| formula | symmetry | system | functional | remark | result |
|---|---|---|---|---|---|
| monoclinic zirconia | - | zirconium vacancy defect (Vac$_{\mathrm{Zr}}$), net spin 0 μB at charge 0 and 1 μB at charge -1 | DFT-HSE06 | a lower electronic state was found; one vibration describes it poorly; from an extrapolated curve; such barriers missed their lab check, and real ones can be far lower | classical electron-capture energy barrier from the crossing of the configuration-coordinate curves, initial charge 0 0.08 eV; Marcus-theory energy barrier to electron capture, initial charge 0 0.00 eV |
| amorphous In-Ga-Zn oxide (In:Ga:Zn = 5:1:3) | - | H atom (of a hydroxyl; nearest O at 0.987 and 1.81 Å; its O has Zn at 2.07 Å (which has 4 O), In at 2.19 Å (6 O), In at 2.29 Å (6 O)) at interstitial H (charge -1; as a hydroxyl; nearest metals Zn at 2.4 Å, Zn at 2.4 Å, In at 2.7 Å, In at 2.7 Å and Ga at 2.7 Å) | DFT-r2SCAN | such values missed their lab check, which had only other elements; a learned potential made the glass; it may ionize in a larger cell; metals trap two of the electrons, and in HSE06 such forms are almost never as stable as charge +1 | ²H C_Q 0.228 MHz; η (EFG) 0.06 |
| monoclinic hafnium oxide | P2$_{1}$/c, monoclinic | oxygen-site nitrogen (N$_{\mathrm{O}}$), charge +2, spin 1/2, on the O site with 3 Hf at a mean 2.08 Å, about C1 symmetry, nucleus: Hf with 6 O at 2.03 to 2.28 Å and 1 N at 2.14 Å, 2.14 Å from the atom with the most spin | DFT-HSE06 | the isotropic part lacks core polarization | ¹⁷⁷Hf HFC principal value A$_{ii}$ (lowest in magnitude) -8.24 MHz; ¹⁷⁷Hf A-tensor eigenvalue of intermediate magnitude -10.4 MHz; principal component of A(¹⁷⁷Hf) with the largest absolute value -11.5 MHz |
| the reaction Mo((CH3)3CN)2(N(CH3)2)2* + O* → Mo(CH3C(CH2)(CH3)N)((CH3)3CN)(N(CH3)2)2* + OH* on Mo(110) precovered with 4.6 O per nm² | - | 1.75 nm² cell | harmonic transition-state theory on r2SCAN+rVV10//rev-vdW-DF2 | the same calculation in rev-vdW-DF2 missed its lab check on clean surfaces' barriers; may be too fast, as any rise to the separated fragments isn't counted | log10 of the forward rate constant in site⁻¹ s⁻¹ at 200 °C and unit coverages -7.1; log10 of the forward rate constant in site⁻¹ s⁻¹ at 300 °C and unit coverages -3.7; log10 of the forward rate constant in site⁻¹ s⁻¹ at 400 °C and unit coverages -1.3 |
| scandium trialuminide (Al$_{3}$Sc) | Pm$\bar{3}$m, cubic | self-supporting film (orientation (111), thickness 0.71 nm), 3 atomic layers, with 3.5 O atoms/nm² adsorbed in an ordered layer on the top face, 300 K, current along [1-21] | RPBE on rescaled r2SCAN geometries | not checked against measurements | width-normalized ballistic conductance 3.10 G₀/nm; ballistic conductance per unit cross-sectional area 0.335 ×10¹⁵ S/m²; per-area ballistic conductance ratio (G/A)/(G/A)_bulk 0.603; conductivity relative to bulk at the same constant relaxation time 0.286; fraction of the adsorbate-free film's ballistic conductance along the same lattice direction 0.956 |
| an isolated pair of neutral Be and In atoms | - | lowest electronic state found, relative to the separate atoms | scalar-relativistic MP2 | not checked against measurements | V(r = 1.5 Å) 6.077 eV; V(r = 1.6 Å) 4.139 eV; V(r = 1.8 Å) 1.892 eV; V(r = 2 Å) 0.856 eV; V(r = 2.2 Å) 0.201 eV; V(r = 2.4 Å) -0.148 eV |
| InGaZnO$_{4}$ (amorphous) | - | O atom (bonded to 3 Ga and 1 Zn; 3.28 Å from the defect) at an O vacancy holding one H (charge +1; as H on metal; the missing O was bonded to 2 In and 1 Zn; nearest metals In at 2.1 Å, In at 2.1 Å, Zn at 2.3 Å, Ga at 2.9 Å and Zn at 3.1 Å) | DFT-r2SCAN | such values missed their lab check; a learned potential made the glass; the structure isn't a minimum in HSE06 | NQCC C_Q for ¹⁷O 4.09 MHz; η (EFG) 0.88 |
| aqueous [Cu(C3H4N2)(H2O)5]²⁺ | - | octahedral, doublet, ligand bound by 1 ring N, protonated at ring N; ligand, in any protonation state: pyrazole | ωB97M-V/SMD//B3LYP-D4 with no outer waters | - | Wiberg bond order of the Cu–N(ring) bond 0.27; smallest Wiberg bond order among the Cu–OH2 bonds 0.06; maximum Cu–OH₂ Wiberg bond index 0.18 |
| gaseous CrCp⁺ | - | quintet, cation of: (cyclopentadienyl)chromium | ωB97X-D3(BJ) | - | Hirshfeld charge q(Cr) 0.84 e; Hirshfeld partial charge on the cyclopentadienyl (Cp) ligand 0.16 e; Hirshfeld atomic spin population of chromium 3.95; cyclopentadienyl ligand spin population from Hirshfeld analysis 0.05 |
| diamond cubic Si | Fd-3m | Au on Si's site next to interstitial F, charge 0, spin 1, about Cs symmetry | r2SCAN on HSE06 geometries | the ground state is unsure | total spin-up minus spin-down population of the Au atoms 0.25 electrons; total spin-up minus spin-down population of the F atoms 0.02 electrons; total spin-up minus spin-down population of the Si atoms 1.73 electrons |
| monoclinic P21/c Hf$_{0.5}$Zr$_{0.5}$O$_{2}$ with 6.25% cation-site Mg doping and 3.12% of O sites vacant for charge compensation | - | clamped to the polar phase's (111) plane at 0% biaxial strain, in its own lowest orientation, one quasi-random Hf15Zr15Mg2O62 cell | r2SCAN+rVV10 | the monoclinic phase is strongly distorted | mean Born dynamical charge of Mg 2.26 e; mean Born dynamical charge of Hf 5.15 e; mean Born dynamical charge of Zr 5.25 e; mean Born dynamical charge of O -2.59 e |
| gas-phase reaction W(NEt2)5 → W(NHEt)(NEt2)4 + C2H4 | - | - | PBE0-D3(BJ) | not checked against measurements | enthalpy of activation at 298 K (one step) 263.1 kJ mol⁻¹; Δ‡S (one step, 298 K, 1 bar) 5 J/(mol K) |
| RuAl (CsCl prototype), Σ3 (112)[1$\bar{1}$0] symmetric tilt grain boundary, Sn on Al site | - | substituting on the most open Al site, one solute atom per 0.87 nm² | DFT-r2SCAN | not checked against measurements; the host has moments that may be an artifact | E$_{seg}$ relative to a substitutional site in bulk RuAl (negative if bound) -0.08 eV |
| rock-salt ZrN | Fm-3m | P migration by the vacancy mechanism, path: the lowest for long-range travel, on N's site, paired with a vacancy of N | DFT-PBEsol | not checked against measurements | E$_{mig}$ 3.82 eV; migration volume ΔV$_{m}$ = ∂E$_{m}$/∂P 3.7 Å³; dE_m/dε for in-plane biaxial strain, (001) plane (ε > 0 in tension, min. over orientations) -390 meV/%; strain derivative of the migration barrier for biaxial strain in the (001) plane (tensile positive), maximum over orientations 45 meV/%; smallest signed change in migration barrier per unit tensile strain over all orientations, uniaxial stress along [100] -163 meV/%; maximum strain derivative of the migration barrier over orientations, uniaxial stress along [100] (tensile strain positive) 201 meV/% |
| the gas-phase reaction Si2H6 → SiH3 + SiH3 | - | - | PBE0-D3(BJ) | - | Si-Si distance to the leaving ligand in the reactant 2.338 Å; summed Wiberg-Mayer bond order to the departing ligand 1.01; relaxed force constant of the breaking bond 170 N/m; electronic dissociation energy to frozen fragments 324 kJ mol⁻¹ |
| the aqueous oxidation of the Si-Ge bond of SiH2(GeH3)-GeH3 (a cluster model of SiGe) by H2O2 | - | 3 further explicit waters, etchant at 1 mol/L, multistep oxidation | ωB97M-V/SMD//B3LYP-D4 | this method missed its lab check; in ωB97M-V/SMD it lies below a neighboring minimum, so is no barrier from that side | Gibbs free energy of the first transition state (Si-O bond formation and 2 H transfers) relative to the separated reactants at 25 °C 101.3 kJ mol⁻¹ |